AlGa₄Sr (P6/mmm), using the SrMgGa₄ cell parameters / PBEsol / ρ_0 × λ (∥ c): 21.67 10⁻¹⁶ Ω m²
In₂Pd₃ (P3̄m1) / r2SCAN / ρ_0 × λ (∥ c): 11.69 10⁻¹⁶ Ω m²
InPdTi (P6₃/mmc) / PBEsol / ρ_0 × λ (∥ c): 5.159 10⁻¹⁶ Ω m²
Ca₂GaPd₃ (R3̄m) / r2SCAN / ρ_0 × λ (∥ c): 10.33 10⁻¹⁶ Ω m²
Cu₂NiPt (I4̄m2) / r²SCAN+rVV10 / ρ_0 × λ (∥ c): 13.12 10⁻¹⁶ Ω m² / E − E(P4/mmm): 0.96 meV atom⁻¹
AlMg₄Pd (I422) / PBEsol / ρ_0 × λ (∥ c): 14.64 10⁻¹⁶ Ω m²
Nb₂Ta₃Zn (P4/mmm) / r2SCAN / ρ_0 × λ (∥ c): 17.65 10⁻¹⁶ Ω m²
RhPdZnGa (P4mm) / BEEF-vdW / ρ_0 × λ (∥ c): 20.02 10⁻¹⁶ Ω m²
PtNi2Al3 (P4/mmm) / PBEsol / ρ_0 × λ (∥ c): 9.830 10⁻¹⁶ Ω m²
Al₂HfTa (P4/mmm) / r2SCAN / ρ_0 × λ (∥ c): 9.574 10⁻¹⁶ Ω m²
CuPtTi (P4/nmm), using the TiPtAu cell parameters / r2SCAN / ρ_0 × λ (∥ c): 25.49 10⁻¹⁶ Ω m²
LaCuAl3 (I4mm) / r2SCAN / ρ_0 × λ (∥ c): 24.99 10⁻¹⁶ Ω m²
BaCaGaIr (R3m) / r2SCAN / ρ_0 × λ (∥ c): 38.75 10⁻¹⁶ Ω m²
ZnAg (P4/nmm) / r2SCAN / ρ_0 × λ (∥ c): 8.970 10⁻¹⁶ Ω m²
SrLa2Ag (P4mm) / r2SCAN / ρ_0 × λ (∥ c): 24.55 10⁻¹⁶ Ω m²
GaInYZr (P4mm), using the ScZrInGa cell parameters / r2SCAN / ρ_0 × λ (∥ c): 23.42 10⁻¹⁶ Ω m²
C₂NVZr₂ (P3̄m1) / r2SCAN / ρ_0 × λ (∥ c): 41.51 10⁻¹⁶ Ω m²
Sc2RuNi (P4/mmm) / PBEsol / ρ_0 × λ (∥ c): 12.74 10⁻¹⁶ Ω m² / ν_H: 0.297 / speed of sound (longitudinal, polycrystalline): 5.756 km/s / speed of sound (shear waves, polycrystal): 3.091 km/s / Θ_D (elastic): 411.6 K
Al₂La₂S (R3̄m), using the La₂Al₂Se cell parameters / r2SCAN / ρ_0 × λ (∥ c): 27.35 10⁻¹⁶ Ω m²
Mg₃Zn₂ (P3̄m1) / r2SCAN / ρ_0 × λ (∥ c): 23.79 10⁻¹⁶ Ω m²
Al₂GaMgZn (I4mm) / r2SCAN / ρ_0 × λ (∥ c): 28.42 10⁻¹⁶ Ω m²
HfNbO₄ (I4̄m2), at a pressure of 8 GPa / PBEsol / ρ_0 × λ (∥ c): 39.45 10⁻¹⁶ Ω m²
AuBaGeIn₂ (I4mm), using the BaAuAl₂Ge cell parameters / PBEsol / ρ_0 × λ (∥ c): 42.13 10⁻¹⁶ Ω m²
ZrHfAg (P4/nmm) / r2SCAN / ρ_0 × λ (∥ c): 18.19 10⁻¹⁶ Ω m²